Computed values

With r2SCAN+rVV10, we obtain for iron at the molybdenum position (15-fold site) in Ni3Mo4 [Cmmm] (1/16 substitution) (remark: doubtful: it includes the strain energy of another functional's geometry) a substitutional energy of 0.27 eV.
With vdW-DF3-opt2, we obtain for a neutral ruthenium interstitial in In5RuLa [P4/mmm] (supercell size: 28 atoms) a DOS near EF (about ±0.4 eV) of 0.511 states/eV per atom.
Calculations on Sn3AlCa4(101) [I4/mcm] (8.0-Å-thick slab) with DFT (LDA) yield a DOS near EF (about ±0.2 eV) of 0.498 states/eV per atom.
With SCAN+rVV10, we obtain for the (100) surface of GaMoO4F [P4/nmm] (16.9 Å film) a calculated minimum direct band gap of 3.407 eV.
Calculations on P substituting for S (site 1 of 3) in HfPt2S3Se3 [P3m1] (1 in 12) with HSE06+D3(BJ) (remark: doubtful: it includes the strain energy of another functional's geometry) yield a substitutional energy of 0.57 eV.
Calculations on neutral antisite cobalt on the manganese sublattice in Al3CoMn2 [P4/mmm] (supercell size: 24 atoms) with DFT (r2SCAN) yield a DOS near EF (about ±0.4 eV) of 0.459 states/eV per atom, a spin polarisation in the vicinity of the Fermi level of -27.81 %, a total spin magnetic moment of the cell of 20.35 μ_B and a largest local spin magnetic moment μ_spin of 3.192 μ_B.
Calculations on Si4C [C2/m] with hybrid DFT (HSE06) yield a DOS near EF (about ±0.4 eV) of 0.069 states/eV per atom.
With r2SCAN+D3(BJ), we obtain for bromine at the tellurium position (site 1 of 3) in a sheet of Pt4S2Se3Te3 (1/6 substitution) (remark: doubtful) a vacuum work function of 4.20 eV.
Calculations on ordered Rb0.5K2.5P(11-20) [P3m1] (11.3-Å-thick slab) with vdW-DF-cx (remark: doubtful: it includes the strain energy of another functional's geometry) yield a surface energy per unit area of 0.40 J/m2.
With vdW-DF2, we obtain for Al substituting for Cd in BaCdOSe [P63mc] (1 in 8) (remark: doubtful: it includes the strain energy of another functional's geometry) a substitutional energy of -1.26 eV.
With hybrid DFT (HSE06), we obtain for MoV2Si [P42/mmc] (remark: doubtful: the average over energy may be far from the value at the Fermi level itself, and can even change the other way) a DOS near EF (about ±0.4 eV) of 0.485 states/eV per atom.
With r2SCAN-L, we obtain for Mo5Cr4 [I4/mmm] (remark: doubtful: it includes the strain energy of another functional's geometry) a formation energy of 0.14 eV/atom.
With r2SCAN+D3(BJ), we obtain for Si substituting for As in AsSBr [P21/m] (1 in 8) a substitutional energy of -0.11 eV.
Calculations on a neutral vacancy on the arsenic sublattice (4-fold site) in Zn4CsAs3 [P4/mmm] (32-atom simulation cell, with respect to the elemental phases) with hybrid DFT (HSE06) (remark: doubtful: it includes the strain energy of another functional's geometry) yield a formation energy E_f of 2.35 eV.
Calculations on oxygen at the nitrogen position in Hf4CN [I41md] (1/6 substitution) with DFT (r2SCAN) yield a unit-cell edge length a of 7.587 Å, a unit-cell parameter c of 6.592 Å, an average distance from the impurity site to the 6 nearest atoms of 2.263 Å and a ΔV/V (per-atom volumes) of -0.074 %.
With DFT (PBEsol), we obtain for H substituting for O (site 2 of 2) in Ba2Ir3O9 [I23] (1 in 18) a DOS near EF (about ±0.4 eV) of 0.481 states/eV per atom.